First-principles data

Al4GaP3Se3 (Pmm2)
functional: rSCAN
excess enthalpy over a mechanical mixture of Pmm2 Ga5P3Se3 and Pmm2 Al5P3Se3: -8.077 meV atom⁻¹